{"compound": "the reaction Ni(CH2CHCH2)(Cp)* → Ni(Cp)* + CH2CHCH2* on Ni-terminated δ-Ni2Si(100) (axes b < a < c) precovered with 22.9 Ni per nm²", "system": "1.05 nm² cell", "method": "r2SCAN+rVV10//rev-vdW-DF2", "remark": "the same calculation in rev-vdW-DF2 missed its lab check on clean surfaces' barriers; the barrier may be too high, as the path starts above the reactants' lowest state; may include the slab's own magnetism; the program warned about an electronic state; no saddle was found on the path; the clean surface's value is doubtful", "coverage-induced shift of the proposed path's energy maximum (vs. clean surface, gas-phase reference) [eV]": -0.35}
{"compound": "reaction Sc(MeCp)3* → Sc(MeCp)2* + (MeCp)* on Al/Sc-terminated Al3Sc(111) precovered with 6.9 H per nm²", "system": "periodic surface cell of 2.03 square nanometres", "method": "optB88-vdW//rev-vdW-DF2", "remark": "the same calculation in rev-vdW-DF2 missed its lab check on clean surfaces' barriers; the barrier may be too high, as the path starts above the reactants' lowest state; the surface itself rearranges; the search may have missed a lower arrangement of the layer; no saddle was found on the path; the clean surface's value is doubtful", "coverage-induced shift of the proposed path's energy maximum (vs. clean surface, gas-phase reference) [eV]": -0.02}
{"compound": "the reaction SiH(CH3)3* → Si(CH3)3* + H* on Ru(0001) precovered with 1.3 hfac per nm²", "system": "1.59 nm² cell, hfac: hexafluoroacetylacetonate", "method": "rev-vdW-DF2", "remark": "this method missed its lab check on clean surfaces' barriers; no saddle was found on the path; the clean surface's value is doubtful; the clean surface's cell may differ in width", "coverage-induced shift of the proposed path's energy maximum (vs. clean surface, gas-phase reference) [eV]": -0.97}